Formula  Case  Theory  Remark  Change in energy with doping of the lowest level split from the top of the valence band, for minority spin [eV]  Minority-spin spectral weight of the lowest level of the split valence band edge [%]  Doping-induced energy shift of the second-lowest VBM sublevel, minority spin [eV]  Host VBM character of the second-lowest VBM-derived minority-spin level [%]
Mg-doped SiGe (F-43m, 3.7×10²⁰ cm⁻³, 1.56% of Si sites substituted)  ordered alloy, periodic array of neutral dopants, at the undoped r2SCAN lattice, no spin-orbit coupling  r2SCAN  not checked against measurements; its carriers are neither clearly free nor bound; the valence band edge is ill-defined  -0.290  33  0.217  66